DFT results

crystal & space group & case & method & remark & result \\
\hline
Ti2CoAl3 & Pmm2 & Ga substituting for Al (site 5 of 6), 16.7% Ga & DFT (LDA) & - & density of states within about 0.4 eV of the Fermi level 0.797 states/eV per atom; spin polarisation near the Fermi level -2.56 %; net spin moment of the cell 1.369 μB; largest spin moment on one atom 0.938 μB \\
MoAlSi & P3_212, trigonal & aluminum-site zinc, 1 in 9 & MS2 & - & density of states within about 0.4 eV of the Fermi level 0.416 states/eV per atom \\
Ca4Li5Al3 & P2/m, monoclinic & - & DFT-PBEsol & - & density of states within about 0.4 eV of the Fermi level 0.595 states/eV per atom \\
TaWS2Se2 & P-6m2 & - & DFT (LDA) & - & density of states within about 0.4 eV of the Fermi level 0.388 states/eV per atom \\
Cd3S2Se & P-3m1, trigonal & sulfur-site bismuth, 25% Bi & DFT (r2SCAN) & - & density of states within about 0.4 eV of the Fermi level 0.113 states/eV per atom \\
ordered Sn0.5Ge0.5Se2 & P-3m1, trigonal & - & r²SCAN+D3(BJ) & doubtful & density of states within about 0.4 eV of the Fermi level 0.154 states/eV per atom \\
NbVN2 & P3m1, trigonal & - & DFT-PBEsol & - & density of states within about 0.4 eV of the Fermi level 0.581 states/eV per atom \\
TiGeSi & F222, orthorhombic & silicon-site arsenic, 1 in 12 & DFT (LDA) & - & density of states within about 0.4 eV of the Fermi level 0.357 states/eV per atom \\
Hf2Ti5N7 & P-1, triclinic & - & DFT-PBE & - & density of states within about 0.4 eV of the Fermi level 0.379 states/eV per atom \\
NbW2MoSe8 & Pmm2, orthorhombic & selenium-site antimony (next to 2 Nb and 1 W), 6.25% Sb & PBE+D3(BJ) & doubtful: the average over energy may be far from the value at the Fermi level itself, and can even change the other way & density of states within about 0.4 eV of the Fermi level 0.294 states/eV per atom \\
PdCo5 & P-6m2, hexagonal & cobalt-site iron (site 3 of 3), 20% Fe & DFT (r2SCAN) & - & density of states within about 0.4 eV of the Fermi level 0.797 states/eV per atom; spin polarisation near the Fermi level -65.90 %; net spin moment of the cell 10.35 μB; largest spin moment on one atom 2.917 μB \\
Zr2Ir & I4/mcm, tetragonal & - & DFT (r2SCAN) & - & density of states within about 0.4 eV of the Fermi level 0.979 states/eV per atom \\